At the r²SCAN level, hexagonal wurtzite Al0.67Sc0.33N having Be on 18.8% of its cation sites and compensating vacancies on 6.25% of its N sites (stress-free, one quasi-random Al23Sc16Be9N45 cell) (remark: not checked against measurements) shows a lattice parameter a of 3.303 Å and a unit-cell parameter c of 4.777 Å.
According to r²SCAN, rock-salt Zn0.67Mg0.33O with 8.33% Y substitution and 4.17% compensating cation vacancies (both per cation site) (stress-free, one quasi-random Zn26Mg16Y4O48 cell) (remark: not checked against measurements) has a lattice parameter a of 4.308 Å.
At the PBEsol level, Ba-doped SrTiO3 perovskite (4 Ba replacing Sr per 8 f.u.) (one quasi-random cell, (110) film at +2% biaxial strain, space group Cc, pseudocubic axes a ≤ b) (remark: not checked against measurements; for one orientation of the dopants) shows a lattice parameter a of 3.960 Å, a unit-cell edge length b of 3.960 Å, a c-axis length of 4.020 Å, a V/Z of 62.99 Å^3, an average cation–anion–cation bond angle between linked octahedra of 171.4 deg and a maximum lattice angle deviation from 90° of 1.8 deg.
At the r2SCAN+rVV10 level, polar orthorhombic (Pca21) ZrO2 with Si on 6.25% of the cation sites, with the dopants filling adjacent cation planes in turn, normal to the polar phase's c axis (stress-free, Zr30Si2O64 cell) (remark: not checked against measurements) shows a lattice parameter a of 5.302 Å, a cell parameter b of 5.039 Å and a unit-cell parameter c of 5.064 Å.
At the PBEsol level, perovskite LaYbO3 (stress-free, space group Pnma, pseudocubic axes a ≤ b ≤ c) shows a lattice parameter a of 4.152 Å, a unit-cell edge length b of 4.152 Å, a c-axis length of 4.159 Å and a V/Z of 71.67 Å^3.
According to PBEsol, perovskite SrTiO3 with 1 Ge for Ti in 4 formula units (stress-free, space group P4/m, pseudocubic axes a ≤ b ≤ c) (remark: not checked against measurements) has a lattice parameter a of 3.862 Å, a unit-cell edge length b of 3.862 Å, a c-axis length of 3.878 Å, a V/Z of 57.83 Å^3 and an average cation–anion–cation bond angle between linked octahedra of 174.7 deg.
According to r²SCAN, zinc blende AlN with Zn on 8.33% of the cation sites and Si on 8.33% of the cation sites (stress-free, one quasi-random Al40Zn4Si4N48 cell) (remark: not checked against measurements) has a lattice parameter a of 4.369 Å.
According to r2SCAN+rVV10, hexagonal wurtzite GaN having Zn on 6.25% of its cation sites and compensating vacancies on 2.08% of its N sites (stress-free, one quasi-random Ga45Zn3N47 cell) (remark: not checked against measurements) has a lattice parameter a of 3.189 Å and a unit-cell parameter c of 5.188 Å.